DFT results

Bi3Sb5 in R3m, +6.75% shear strain between [0001] and [11-20] by PET-OMat-S+D3(BJ) (machine-learned potential) → E(ε) − E(0) 11.16 meV per atom, shear component of the stress tensor 1.586 GPa
Bi5SbSe6 in P3m1, +2.25% shear strain between [1-100] and [0001] by LDA → E(ε) − E(0) 1.757 meV per atom, shear component of the stress tensor 0.903 GPa
GeSi3 in P3m1, No. 156, +2% biaxial strain parallel to (10-10), zero out-of-plane strain by SevenNet-0 (machine-learned potential) → E(ε) − E(0) 9.858 meV per atom, half-trace of the in-plane stress tensor (compression negative) 3.511 GPa
AlZnScO4 in R3m, No. 160, ε_biax = -2.4% in the (0001) plane by r²SCAN → E(ε) − E(0) 13.48 meV per atom, half-trace of the in-plane stress tensor (compression negative) -8.732 GPa